Simulation summary

| compound | symmetry | case | functional | computed smallest direct gap [eV] |
|---|---|---|---|---|
| Al8P2As3Sb3 | P3m1 | +2.4% uniaxial deformation along [0001] | HSE06@PBE | 0.910 |
| CaCd2Sb2 | P-3m1 | with the lattice vectors of CaZn2Sb2 | DFT-PBEsol | 0.689 |
| Ti2N2ClBr | Pmm2 | - | revPBE | 0.607 |
| Zn2PCl | P3m1 | +1.5% biaxial strain in the (0001) plane, other dimensions held | DFT-HSE06 | 0.498 |
| Tl6SiGeF14 | Cmmm | at p = 4.5 GPa | DFT-PBEsol | 3.304 |
| PbZnSnSe4 | I-4 | - | DFT-r2SCAN | 1.447 |
| BiSb | R3m | - | PBE0 | 1.058 |
| lithium nitride hydride (Li4NH) | I41/a | (100) in-plane biaxial strain of +2%, no out-of-plane cell relaxation | revPBE+D3(BJ) | 2.533 |